HfTiSi4 (space group Amm2), (010) surface, 5.4 Å film / vdW-DF-C09 / E_vac − E_F 4.35 eV
ordered Sc0.5Al0.5N (space group Cm) / PBEsol / average distance between Al and its 4 nearest neighbours 1.914 Å / average distance between Sc and its 4 nearest neighbours 2.113 Å